First-principles data

formula; space group; theory; mean distance from the Fe site to its 4 nearest neighbours [Å]
CdFeSSe; Cm; DFT (PBEsol); 2.373